zinc-blende CdTe (F-43m) | PBEsol | mean lattice thermal conductivity at 300 K: 6.538 W/(m K) | mean lattice thermal conductivity at 300 K with a single isotope of each element: 6.704 W/(m K) [measured: thermal conductivity = 5.85 W/(m K) (sphalerite, 300 K)]
zinc blende BeSe (F-43m, No. 216) | PET-OMAD-S (machine-learned potential) | mean lattice thermal conductivity at 300 K: 107.4 W/(m K) | mean lattice thermal conductivity at 300 K with a single isotope of each element: 235.0 W/(m K)
rock salt CaTe (Fm-3m, No. 225), at 2 GPa | PET-MAD-S 1.6 (machine-learned potential) | mean lattice thermal conductivity at 300 K: 11.74 W/(m K) | mean lattice thermal conductivity at 300 K with a single isotope of each element: 12.28 W/(m K)
wurtzite CdS | PET-OMat-S (machine-learned potential) | mean lattice thermal conductivity at 300 K: 14.89 W/(m K) | lattice thermal conductivity across the c axis at 300 K: 14.51 W/(m K) | lattice thermal conductivity along the c axis at 300 K: 15.66 W/(m K) | mean lattice thermal conductivity at 300 K with a single isotope of each element: 15.61 W/(m K) [measured: thermal conductivity = 20 W/(m K) (300 K, approximate), thermal conductivity = 14 W/(m K) (greenockite, in the basal plane), thermal conductivity = 0.2 W/(cm K) (wurtzite, along c)]
cadmoselite (CdSe) | PET-OMat-S (machine-learned potential) | mean lattice thermal conductivity at 300 K: 8.493 W/(m K) | lattice thermal conductivity across the c axis at 300 K: 8.018 W/(m K) | lattice thermal conductivity along the c axis at 300 K: 9.442 W/(m K) | mean lattice thermal conductivity at 300 K with a single isotope of each element: 8.675 W/(m K) [measured: thermal conductivity = 0.09 W/(cm K) (hexagonal), thermal conductivity = 6.2 W/(m K) (hexagonal, point group 6mm, single crystal, in the basal plane, 293 K), thermal conductivity = 6.9 W/(m K) (hexagonal, single crystal, along c)]
half-Heusler VCoSn | PET-OMat-S (machine-learned potential) (remark: doubtful) | mean lattice thermal conductivity at 300 K: 11.55 W/(m K) | mean lattice thermal conductivity at 300 K with a single isotope of each element: 11.75 W/(m K)
boron subarsenide (B6As) | PET-OMat-S (machine-learned potential) | mean lattice thermal conductivity at 300 K: 108.9 W/(m K) | lattice thermal conductivity across the c axis at 300 K: 114.8 W/(m K) | lattice thermal conductivity along the c axis at 300 K: 97.02 W/(m K) | mean lattice thermal conductivity at 300 K with a single isotope of each element: 116.7 W/(m K) [measured: thermal conductivity = 1.2 W/(cm K) (single crystal, 298 K), thermal conductivity = 1.2 W/(cm K) (rhombohedral)]
pyrite-type MgTe2 | PET-OMAD-S (machine-learned potential) | mean lattice thermal conductivity at 300 K: 3.125 W/(m K) | mean lattice thermal conductivity at 300 K with a single isotope of each element: 3.334 W/(m K)
calcite-type CdCO3 | PET-OMAD-S (machine-learned potential) | mean lattice thermal conductivity at 300 K: 3.945 W/(m K) | lattice thermal conductivity across the c axis at 300 K: 3.962 W/(m K) | lattice thermal conductivity along the c axis at 300 K: 3.912 W/(m K) | mean lattice thermal conductivity at 300 K with a single isotope of each element: 3.988 W/(m K)
cubic calcium fluoride CaF2 (Fm-3m, No. 225), at 20 GPa | PET-MAD-S 1.6 (machine-learned potential) | mean lattice thermal conductivity at 300 K: 29.54 W/(m K) | mean lattice thermal conductivity at 300 K with a single isotope of each element: 29.94 W/(m K) [measured: CaF2 (Fm-3m) at ambient pressure: thermal conductivity = 9.5 W/(m K) (298 K)]
Na2Te (Fm-3m) | PET-OMat-S (machine-learned potential) | mean lattice thermal conductivity at 300 K: 2.845 W/(m K) | mean lattice thermal conductivity at 300 K with a single isotope of each element: 2.866 W/(m K)
trigonal Al2PSb (P3m1, No. 156), at 1 GPa | PBEsol (remark: doubtful) | mean lattice thermal conductivity at 300 K: 23.18 W/(m K) | lattice thermal conductivity across the c axis at 300 K: 27.04 W/(m K) | lattice thermal conductivity along the c axis at 300 K: 15.48 W/(m K) | mean lattice thermal conductivity at 300 K with a single isotope of each element: 23.43 W/(m K)
tetragonal InAl2SbAs2 (I-4m2, No. 119) | PET-OMat-S+D3(BJ) (machine-learned potential) (remark: doubtful) | mean lattice thermal conductivity at 300 K: 20.08 W/(m K) | lattice thermal conductivity across the c axis at 300 K: 22.05 W/(m K) | lattice thermal conductivity along the c axis at 300 K: 16.12 W/(m K) | mean lattice thermal conductivity at 300 K with a single isotope of each element: 20.20 W/(m K)
CdHgS2 (P-4m2) | PBEsol (remark: doubtful) | mean lattice thermal conductivity at 300 K: 2.050 W/(m K) | lattice thermal conductivity across the c axis at 300 K: 2.320 W/(m K) | lattice thermal conductivity along the c axis at 300 K: 1.510 W/(m K) | mean lattice thermal conductivity at 300 K with a single isotope of each element: 2.072 W/(m K)
trigonal barium magnesium antimonide BaMg2Sb2 (P-3m1, No. 164), at 4.5 GPa | PET-OMat-S (machine-learned potential) | mean lattice thermal conductivity at 300 K: 7.855 W/(m K) | lattice thermal conductivity across the c axis at 300 K: 7.589 W/(m K) | lattice thermal conductivity along the c axis at 300 K: 8.386 W/(m K) | mean lattice thermal conductivity at 300 K with a single isotope of each element: 7.993 W/(m K)
rock salt MgS (Fm-3m, No. 225) | PBEsol | mean lattice thermal conductivity at 300 K: 18.09 W/(m K) | mean lattice thermal conductivity at 300 K with a single isotope of each element: 19.02 W/(m K)